Computed values

When an In atom (bonded to 6 O; 2.59 Å from the defect) at an O vacancy holding two H (charge +2; as one H on metal and a hydroxyl; the missing O was bonded to 2 Ga and 2 Zn; nearest metals Ga at 1.8 Å, Ga at 1.9 Å, Zn at 2.6 Å, Zn at 3.4 Å and Zn at 3.6 Å) in reduced-density amorphous InGaZnO4 (ρ = 5.24 g cm⁻³) is calculated with LAK on r2SCAN geometries (remark: such values missed their lab check, which had only other elements; a learned potential made the glass; includes a lasting rearrangement of the glass; the sign means little, as η is near 1), the ¹¹⁵In quadrupolar coupling constant C_Q is 139 MHz.